Calculated properties

InScAg<sub>2</sub>S<sub>4</sub> [I-4, #82] by r2SCAN => root mean square atomic displacement (S, ∥ c, 298 K) 0.146 Å, root mean square atomic displacement (S, ⊥ c, 298 K) 0.140 Å
BeCdSn2P4 [#82], 300 K by r2SCAN => median mean free path of heat carriers 390 nm, median heat-carrier speed 2.5 km/s, median τ of heat-carrying phonons 130 ps
Zn<sub>2</sub>MgP<sub>2</sub> [P-3m1, #164] by HSE06 + SOC => thermopower S (undoped, a direction, 600 K) -601 μV K⁻¹, thermopower S (undoped, a direction, 900 K) -422 μV K⁻¹, intrinsic Seebeck coefficient along the c axis at 600 K -558 μV K⁻¹, intrinsic Seebeck coefficient along the c axis at 900 K -319 μV K⁻¹
GaCa<sub>6</sub>N<sub>5</sub> [P6<sub>3</sub>/mcm, #193], electron carriers by r2SCAN + SOC (remark: The undoped crystal's own electrons and holes change the coefficient by 10 μV/K or more up to 10¹⁸ per cm³ at 900 K, and the second set's often at heavier doping and lower temperature too. Those values hang on the gap, and on giving electrons and holes the same relaxation time. r2SCAN usually makes a gap too narrow. HSE06 gives these bands a gap of 1.63 eV) => thermoelectric power (TEP) at 900 K with doping of 1e+18 per cubic centimetre -509 μV K⁻¹, thermoelectric power (TEP) at 900 K with doping of 1e+19 per cubic centimetre -326 μV K⁻¹, thermoelectric power (TEP) at 900 K with doping of 1e+20 per cubic centimetre -150 μV K⁻¹
ordered Mg<sub>0.5</sub>Hg<sub>0.5</sub>S [P3m1, #156], for T = 300 K by r2SCAN => κ<sub>lat</sub> 3.5 W m⁻¹ K⁻¹, lattice thermal conductivity κ<sub>pure</sub> of isotopically pure material 3.5 W m⁻¹ K⁻¹, κ<sub>L</sub> at 100 nm grain size 2.6 W m⁻¹ K⁻¹, lattice thermal diffusivity α<sub>L</sub> 2.2 mm²/s, ρc_v 1.55 MJ/(m³ K), heat-capacity-weighted anharmonic linewidth (% of frequency) 3.7
antiperovskite SnSr<sub>3</sub>O, electron carriers by HSE06 + SOC => thermoelectric power (TEP) at 600 K with doping of 1e+18 per cubic centimetre -21 μV K⁻¹, thermoelectric power (TEP) at 600 K with doping of 1e+19 per cubic centimetre -114 μV K⁻¹, thermoelectric power (TEP) at 600 K with doping of 1e+20 per cubic centimetre -87 μV K⁻¹
AuSbF<sub>6</sub> [Fm-3m, #225] by r2SCAN (remark: has imaginary modes) => most negative vibrational frequency of the lattice -36 cm^-1, maximum phonon frequency 649 cm^-1, frequency of the highest longitudinal optical (LO) mode at the Γ point 645 cm^-1
Ba2Zn2O2TeSe [P3m1] by r2SCAN => mean onsite force constant of the barium atoms 97 N/m, mean onsite force constant of the zinc atoms 114 N/m, mean onsite force constant of the oxygen atoms 132 N/m, mean onsite force constant of the tellurium atoms 97 N/m, mean onsite force constant of the selenium atoms 79 N/m
Tm<sub>2</sub>BaSe<sub>4</sub> [Pnma, #62], for T = 300 K by r2SCAN+rVV10 => median mean free path of heat carriers 29 nm, median heat-carrier speed 1.9 km/s, median τ of heat-carrying phonons 14 ps
TlCr3S5 [C2/m] by r2SCAN (remark: without LO-TO splitting) => highest Γ-point phonon frequency 377 cm^-1
SrVO<sub>5</sub>P [C2/c, #15], for T = 300 K by r2SCAN+U => grain-interior phonon thermal conductivity parallel to a at 100 nm grain size 3.2 W m⁻¹ K⁻¹, κ<sub>L</sub> along b in a single 100 nm grain 2.9 W m⁻¹ K⁻¹, phonon thermal conductivity in the c direction inside one 100 nm grain 3.4 W m⁻¹ K⁻¹
chalcopyrite BeSiN<sub>2</sub> [I-42d, #122], for T = 600 K by r2SCAN => median mean free path of heat carriers 49 nm, median heat-carrier speed 6.2 km/s, median τ of heat-carrying phonons 7.2 ps